1. rhombohedral SrCaSTe [R3m], +2% axial strain along [0001] at fixed cross-section: MACE-MPA-0 (machine-learned potential) energy relative to the unstrained cell 2.425 meV/atom, uniaxial stress, positive in tension 1.280 GPa
2. orthorhombic Cd5Ga3 intermetallic [Pmmm], +2% equibiaxial strain in (010): vdW-DF-C09 calculated band gap 0.0 eV
3. orthorhombic platinum germanide (PtGe4) [Ccce]: PBEsol formation energy -0.2 eV/atom
4. monoclinic WReS2Se2 [Pm], +4.5% biaxial (001) strain at constant perpendicular cell length: LDA (remark: doubtful: the average over energy may be far from the value at the Fermi level itself, and can even change the other way) density of states within about 0.4 eV of the Fermi level 0.427 states/eV per atom
5. trigonal indium gallium phosphide (InGaP2) [P3m1]: PET-OMAD-S (machine-learned potential) formation energy -0.3 eV/atom
6. cubic cesium zinc fluoride (CsZnF3) [Pm-3m]: PBEsol shear modulus (Hill average) 35.64 GPa, Young's modulus (Hill average) 92.53 GPa, elastic constant C11 112.1 GPa, elastic constant C12 58.64 GPa, elastic constant C44 43.21 GPa
7. orthorhombic Al4PAs3 [Pmm2], +2.25% biaxial (001) strain at constant perpendicular cell length: PET-MAD-S 1.6+D3(BJ) (machine-learned potential) energy relative to the unstrained cell 10.88 meV/atom, mean in-plane stress, positive in tension 3.372 GPa
8. orthorhombic zinc indium selenide (ZnIn2Se4) [Aem2], -1.2% equibiaxial strain in (001): PET-MAD-S 1.6 (machine-learned potential) energy relative to the unstrained cell 1.337 meV/atom, mean in-plane stress, positive in tension -0.658 GPa
9. tetragonal Pb2CuTeO6 [I4/m], +2% biaxial (001) strain at constant perpendicular cell length: PBE+U largest spin moment on one atom 0.717 μB
10. rhombohedral indium gallium oxide (InGaO3) [R-3], -1.2% equibiaxial strain in (0001): PBEsol hole mass (harmonic mean over directions) 1.508 m_e, energy relative to the unstrained cell 4.083 meV/atom, mean in-plane stress, positive in tension -4.647 GPa
11. trigonal PbZn2S2Se [P3m1]: PBE hole mass (harmonic mean over directions) 1.883 m_e
12. rhombohedral yttrium gallium aluminum oxide (YGaAl2O6) [R32], R3 ordered phase, 25% dissimilar pairs: r2SCAN (remark: doubtful: it includes the strain energy of another functional's geometry) energy relative to the R3 order with 100% unlike pairs 93.68 meV/atom
13. rhombohedral hafnium titanium nitride (Hf3Ti3N4) [R32], under an applied pressure of 16 GPa: r2SCAN volume 12 Å³/atom
14. TbNiSb [F-43m], on the lattice of ScNiSb: PBE mean distance to the nearest neighbour 2.650 Å, mean distance from the Tb site to its 4 nearest neighbours 2.650 Å
15. orthorhombic vanadium ruthenium cobalt germanide (V2RuCoGe2) [Pmn21]: PBE density of states within about 0.4 eV of the Fermi level 1.050 states/eV per atom
16. hexagonal ZrSiC2 [P63mc], -2% equibiaxial strain in (10-10): HSE06@PBE (remark: doubtful: the k-points may have missed a band edge, or a crossing of bands) calculated band gap 1.5 eV
17. tetragonal strontium titanium molybdenum sulfide (Sr2TiMoS6) [I4/m]: PBE net magnetic moment 0.1 μB/atom
18. SnSiO4 [Cmmm]: GW (G0W0 from PBE) calculated smallest direct gap 4.139 eV
19. Ba2PbSnF8 [P4mm]: MS2 calculated band gap 3.5 eV
20. tetragonal lead zirconium titanium oxide (Pb2ZrTiO6) [P4/mmm], P = 5 GPa, initial space group Cmmm: MACE-MPA-0 (machine-learned potential) enthalpy relative to the P4/mmm structure 0.000 meV/atom
21. trigonal strontium titanium tin sulfide (Sr2TiSnS6) [P-3m1]: HSE06 calculated smallest direct gap 1.074 eV
22. orthorhombic FeMnPtNi intermetallic [Pmmm]: PET-OMat-S (machine-learned potential) (remark: not the ground state) bulk modulus 110 GPa
23. trigonal indium gallium aluminum phosphide (InGaAlP3) [P3m1], [1-100], [0001] shear strain component = +1.2%: GLLB-SC hole mass (harmonic mean over directions) 0.291 m_e
24. cubic copper oxide (Cu2O) [Pn-3m]: GW (G0W0 from PBE) calculated smallest direct gap 1.008 eV; vs measured: band gap = 2.2 eV (direct)